reactant complex (RC) of the protolysis AlF₃(g) + CH₃CH₂OH(g) → Al(CH₃CH₂O)F₂(g) + HF(g), S = 0
functional: PW6B95-D3(BJ)//ωB97X-D3(BJ)
remark: not checked against measurements
298 K enthalpy referenced to the isolated reactants: -147.4 kJ mol⁻¹

RhF₆·HN(CH₃)₂ adduct preceding gas-phase protolysis to Rh(N(CH₃)₂)F₅ and HF, quartet state
functional: PBE0-D3(BJ)//ωB97X-D3(BJ)
remark: not checked against measurements
298 K enthalpy referenced to the isolated reactants: -249.7 kJ mol⁻¹

reactant complex of the gas-phase silylation MoO2(acac)2 + SiHCl3 → MoO2(SiCl3)(acac) + Hacac, singlet; Hacac: acetylacetone (enol), acac: acetylacetonate
functional: r²SCAN-D4//ωB97X-D3(BJ)
remark: not checked against measurements
298 K enthalpy referenced to the isolated reactants: -23.3 kJ mol⁻¹

the product complex of the gas-phase abstraction Ti(CH3CH(CH3)O)4 + OH → Ti(CH3CH(CH3)O)3(CH3C(CH3)O) + H2O, doublet
functional: PW6B95-D3(BJ)//ωB97X-D3(BJ)
remark: not checked against measurements
298 K enthalpy referenced to the isolated reactants: -143.9 kJ mol⁻¹

the reactant complex of the gas-phase protolysis MoO2(acac)2 + (CH3)3CNH2 → MoO2((CH3)3CNH)(acac) + Hacac, singlet; Hacac: acetylacetone (enol), acac: acetylacetonate
functional: PW6B95-D3(BJ)//ωB97X-D3(BJ)
remark: not checked against measurements
298 K enthalpy referenced to the isolated reactants: -29.8 kJ mol⁻¹

product complex for the gas-phase ligand-exchange reaction TaF₅ + SiCl(CH₃)₃ → TaClF₄ + SiF(CH₃)₃, S = 0
functional: PW6B95-D3(BJ)//ωB97X-D3(BJ)
remark: not checked against measurements
298 K enthalpy referenced to the isolated reactants: -76.7 kJ mol⁻¹

the reactant complex of the gas-phase protolysis TaI5 + (CH3)2NNH2 → Ta(CH3N(CH3)NH)I4 + HI, singlet
functional: PW6B95-D3(BJ)//ωB97X-D3(BJ)
remark: not checked against measurements
298 K enthalpy referenced to the isolated reactants: -104.4 kJ mol⁻¹

reactant complex of the gas-phase addition W((CH3)3CN)2(N(CH3)2)2 + SiH2Cl2 → W(SiH2ClNC(CH3)3)((CH3)3CN)(N(CH3)2)2Cl, S = 0
functional: PBE0-D3(BJ)//ωB97X-D3(BJ)
remark: not checked against measurements
298 K enthalpy referenced to the isolated reactants: -23.3 kJ mol⁻¹

reactant complex of the gas-phase protolysis Rh(EtCp)(cod) + HCl → Rh(cod)Cl + EtCpH, singlet; EtCpH: 1-ethylcyclopentadiene, cod: 1,5-cyclooctadiene
functional: PW6B95-D3(BJ)//ωB97X-D3(BJ)
remark: not checked against measurements
298 K enthalpy referenced to the isolated reactants: -29.0 kJ mol⁻¹

intermediate minimum on the potential energy surface for the gas-phase ligand exchange WBr₅ + BCl₃ → WBr₄Cl + BBrCl₂, doublet, both the original and the newly formed bonds present
functional: ωB97M-V//ωB97X-D3(BJ)
remark: not checked against measurements; strong spin-orbit coupling is left out
298 K enthalpy referenced to the isolated reactants: 0.6 kJ mol⁻¹

reactant complex of the gas-phase oxidative addition Ir(acac)(CO) + GeH4 → IrH(GeH3)(acac)(CO), singlet; acac: acetylacetonate
functional: PBE0-D3(BJ)//ωB97X-D3(BJ)
remark: not checked against measurements
298 K enthalpy referenced to the isolated reactants: -10.1 kJ mol⁻¹

reactant complex of the gas-phase reaction Hf(MeCp)2(CH3)2 + SiF(OH)(OSiH3)2 → Hf(OSiF(OSiH3)2)(MeCp)(CH3)2 + MeCpH, singlet; second reactant: a molecular model of a silanol beside a fluoride; surface modeled: silica; MeCpH: 1-methylcyclopentadiene
functional: r²SCAN-D4//ωB97X-D3(BJ)
remark: not checked against measurements
298 K enthalpy referenced to the isolated reactants: -32.6 kJ mol⁻¹

the reactant complex of the gas-phase oxidative addition Rh(Me-amd)(CO)2 + SiH2Cl2 → Rh(Me-amd)(SiH2Cl)Cl(CO)2, singlet; Me-amd: N,N'-dimethylacetamidinate
functional: ωB97M-V//ωB97X-D3(BJ)
remark: not checked against measurements
298 K enthalpy referenced to the isolated reactants: -29.7 kJ mol⁻¹

product complex of the gas-phase protolysis Rh(acac)(cod) + HN(CH3)2 → Rh(N(CH3)2)(cod) + Hacac, singlet; Hacac: acetylacetone (enol), acac: acetylacetonate, cod: 1,5-cyclooctadiene
functional: PBE0-D3(BJ)//ωB97X-D3(BJ)
remark: not checked against measurements
298 K enthalpy referenced to the isolated reactants: 89.2 kJ mol⁻¹

reactant complex (RC) of the protolysis Ti(CH₃)Cl₃(g) + HCOOH(g) → Ti(HCOO)Cl₃(g) + CH₄(g), S = 0
functional: PW6B95-D3(BJ)//ωB97X-D3(BJ)
remark: not checked against measurements
298 K enthalpy referenced to the isolated reactants: -38.9 kJ mol⁻¹

the product complex of the gas-phase protolysis ScCl3 + HBr → ScBrCl2 + HCl, singlet
functional: PW6B95-D3(BJ)//ωB97X-D3(BJ)
remark: not checked against measurements
298 K enthalpy referenced to the isolated reactants: -57.5 kJ mol⁻¹

an intermediate of the gas-phase ligand exchange Nb((CH3)3CN)(N(CH3)2)3 + Al(CH3)2Cl → Nb((CH3)3CN)(N(CH3)2)2Cl + Al(N(CH3)2)(CH3)2, singlet, with both the old and the new bonds
functional: PBE0-D3(BJ)//ωB97X-D3(BJ)
remark: not checked against measurements
298 K enthalpy referenced to the isolated reactants: -151.1 kJ mol⁻¹

product complex of the gas-phase protolysis Al(CH3CH(CH3)O)(CH3)2 + CH3SH → Al(CH3S)(CH3)2 + CH3CH(CH3)OH, S = 0
functional: r²SCAN-D4//ωB97X-D3(BJ)
remark: not checked against measurements
298 K enthalpy referenced to the isolated reactants: -59.8 kJ mol⁻¹

intermediate of the gas-phase silylation Ir(acac)(cod) + SiHCl3 → Ir(SiCl3)(cod) + Hacac, singlet, whose only reacting bonds are the old Ir-O and the new Ir-Si; Hacac: acetylacetone (enol), acac: acetylacetonate, cod: 1,5-cyclooctadiene
functional: PW6B95-D3(BJ)//ωB97X-D3(BJ)
remark: not checked against measurements
298 K enthalpy referenced to the isolated reactants: -80.7 kJ mol⁻¹

reactant complex (RC) of the protolysis NiCl₂(g) + HI(g) → NiClI(g) + HCl(g), triplet state
functional: PBE0-D3(BJ)//ωB97X-D3(BJ)
remark: not checked against measurements
298 K enthalpy referenced to the isolated reactants: -45.9 kJ mol⁻¹

product complex for the gas-phase ligand-exchange reaction HfH₂F₂ + SiH₄ → HfH₃F + SiH₃F, S = 0
functional: r²SCAN-D4//ωB97X-D3(BJ)
remark: not checked against measurements
298 K enthalpy referenced to the isolated reactants: 78.7 kJ mol⁻¹

product complex for the gas-phase ligand-exchange reaction WHCl₅ + AlH₃ → WH₂Cl₄ + AlH₂Cl, S = 0
functional: ωB97M-V//ωB97X-D3(BJ)
remark: not checked against measurements
298 K enthalpy referenced to the isolated reactants: -227.5 kJ mol⁻¹

reactant complex (RC) of the protolysis SiCl(CH₃)₂(OH)(g) + H₂O(g) → SiCl(CH₃)(OH)₂(g) + CH₄(g), S = 0
functional: r²SCAN-D4//ωB97X-D3(BJ)
remark: not checked against measurements
298 K enthalpy referenced to the isolated reactants: -28.9 kJ mol⁻¹

reactant complex of the gas-phase insertion Si(CH3)3(N(CH3)2) + GeH2 → CH3GeH2Si(CH3)2N(CH3)CH3, S = 0
functional: r²SCAN-D4//ωB97X-D3(BJ)
remark: not checked against measurements
298 K enthalpy referenced to the isolated reactants: -121.6 kJ mol⁻¹